Q: What does rev-vdW-DF2 give for Al1 Sb1 Te1 [Pnma]?
A: The calculated band gap is 1.01 eV.

Q: What does DD-RSH-CAM with spin-orbit coupling give for Cl1 K3 Se2 Te1 [Amm2]?
A: The calculated band gap is 2.70 eV.

Task: estimate the GGA-PBEsol result for YTh2H6 [Immm].
Answer: calculated band gap 0.00 eV

Q: What does HSE give for Cd3 Cu9 Ge1 S13 Sb3 [R3]?
A: The calculated band gap is 2.16 eV.